First-principles data

Calculations on Pb2SbI (R-3m) with r2SCAN+rVV10 yield a shortest Pb–Sb bond length of 3.12 Å and a shortest Pb–I bond length of 3.47 Å. With r2SCAN+rVV10, we obtain for Ba6As3N (R-3) a shortest Ba–N bond length of 2.77 Å and a shortest Ba–As bond length of 3.22 Å. Calculations on BaSrYNbO6 (F-43m) with DFT (r2SCAN) yield a shortest Nb–O bond length of 1.99 Å, a shortest Y–O bond length of 2.22 Å, a shortest Ba–O bond length of 2.97 Å and a shortest Sr–O bond length of 2.97 Å. With r2SCAN+rVV10, we obtain for Cs2Cu2HfTe4 (C222) a shortest Cu–Te bond length of 2.66 Å, a shortest Hf–Te bond length of 2.71 Å and a shortest Cs–Te bond length of 3.85 Å. With DFT (r2SCAN), we obtain for Sr8Ag2Al (Cm) a shortest Sr–Ag bond length of 3.32 Å and a shortest Sr–Al bond length of 3.47 Å. Calculations on MgBi2 (C2/m) with r2SCAN+rVV10 yield a shortest Mg–Bi bond length of 3.07 Å. With r2SCAN+rVV10, we obtain for Ba4SbP2 (I-42d) a shortest Ba–P bond length of 3.23 Å and a shortest Ba–Sb bond length of 3.41 Å. With DFT (r2SCAN), we obtain for CsIOF4 (Pnma) a shortest I–O bond length of 1.75 Å, a shortest I–F bond length of 1.98 Å and a shortest Cs–F bond length of 3.15 Å. Calculations on C6H10O3 (P-1) with r2SCAN+rVV10 yield a shortest H–O bond length of 0.98 Å, a shortest C–H bond length of 1.09 Å, a shortest C–O bond length of 1.24 Å and a distance between nearest carbon atoms of 1.36 Å. Calculations on PuAs (Pm-3m) with DFT (r2SCAN) yield a shortest Pu–As bond length of 3.10 Å. Calculations on Cu5AuZn7 (Imm2) with DFT (r2SCAN) yield a shortest Cu–Zn bond length of 2.43 Å, a distance between nearest copper atoms of 2.45 Å and a shortest Au–Zn bond length of 2.81 Å. With r2SCAN+U, we obtain for V2SbO6 (P4_2nm) a shortest V–O bond length of 1.91 Å and a shortest Sb–O bond length of 1.97 Å. With r2SCAN+U, we obtain for Ba4Sn3VO12 (I4/mmm) a shortest V–O bond length of 1.91 Å, a shortest Sn–O bond length of 2.03 Å and a shortest Ba–O bond length of 2.89 Å. With r2SCAN+rVV10, we obtain for SrYTe2 (P4/mmm) a shortest Sr–Te bond length of 3.18 Å and a shortest Y–Te bond length of 3.18 Å. Calculations on YNiSi (I4_1md) with DFT (r2SCAN) yield a shortest Ni–Si bond length of 2.28 Å and a shortest Y–Ni bond length of 2.98 Å. Calculations on K2Pd2PaS4 (C2/m) with DFT (r2SCAN) yield a shortest Pd–S bond length of 2.39 Å, a shortest Pa–S bond length of 2.66 Å and a shortest K–S bond length of 3.23 Å. Calculations on La2RhAuC (P4/mmm) with DFT (r2SCAN) yield a shortest Rh–C bond length of 1.93 Å, a shortest La–C bond length of 2.68 Å and a shortest La–Au bond length of 3.30 Å. With DFT (r2SCAN), we obtain for ScNiRuP2 (I-4m2) a distance between nearest phosphorus atoms of 2.19 Å, a shortest Ni–P bond length of 2.30 Å, a shortest Ru–P bond length of 2.30 Å and a shortest Sc–P bond length of 2.88 Å. Calculations on Na2TlOsBr8 (P2/m) with r2SCAN+rVV10 yield a shortest Os–Br bond length of 2.50 Å, a shortest Tl–Br bond length of 2.80 Å and a shortest Na–Br bond length of 2.88 Å. Calculations on RbTlVCl4 (I4mm) with r2SCAN+U+rVV10 yield a shortest V–Cl bond length of 2.46 Å, a shortest Rb–Cl bond length of 3.18 Å and a shortest Tl–Cl bond length of 3.19 Å. With DFT (r2SCAN), we obtain for La3MgSn12 (P4/mmm) a shortest Mg–Sn bond length of 3.24 Å, a distance between nearest tin atoms of 3.24 Å and a shortest La–Sn bond length of 3.35 Å. Calculations on Ca2LaGa3 (Cmmm) with DFT (r2SCAN) yield a shortest Ca–Ga bond length of 3.12 Å and a shortest La–Ga bond length of 3.20 Å. Calculations on Zr2TaPd (P4/mmm) with DFT (r2SCAN) yield a shortest Zr–Pd bond length of 2.92 Å and a shortest Zr–Ta bond length of 2.95 Å. With DFT (r2SCAN), we obtain for Ba2AgAu (Pmc2_1) a shortest Ag–Au bond length of 3.00 Å, a shortest Ba–Ag bond length of 3.42 Å and a shortest Ba–Au bond length of 3.45 Å. With r2SCAN+rVV10, we obtain for KYbGeSe4 (P2_1) a shortest Ge–Se bond length of 2.32 Å, a shortest Yb–Se bond length of 2.90 Å and a shortest K–Se bond length of 3.28 Å. Calculations on CdReO4F (C2/m) with DFT (r2SCAN) yield a shortest Re–O bond length of 1.73 Å and a shortest Cd–F bond length of 2.16 Å. Calculations on HoCrB4 (Pbam) with DFT (r2SCAN) yield a distance between nearest boron atoms of 1.72 Å, a shortest Cr–B bond length of 2.27 Å and a shortest Ho–B bond length of 2.61 Å. Calculations on Mg6Rh2Cu (P4_2/mnm) with DFT (r2SCAN) yield a shortest Mg–Cu bond length of 2.62 Å and a shortest Mg–Rh bond length of 2.75 Å. With DFT (r2SCAN), we obtain for Sr2Pd2Ge (Fdd2) a shortest Pd–Ge bond length of 2.55 Å and a shortest Sr–Pd bond length of 3.15 Å. With DFT (r2SCAN), we obtain for FeB-type YbAg a distance between nearest silver atoms of 2.88 Å and a shortest Yb–Ag bond length of 3.11 Å. Calculations on CaY2GaN (P4/mmm) with DFT (r2SCAN) yield a shortest Ca–N bond length of 2.37 Å, a shortest Y–N bond length of 2.38 Å and a shortest Y–Ga bond length of 3.36 Å. With r2SCAN+rVV10, we obtain for Y3Bi2Te (P-3m1) a shortest Y–Bi bond length of 3.10 Å and a shortest Y–Te bond length of 3.14 Å.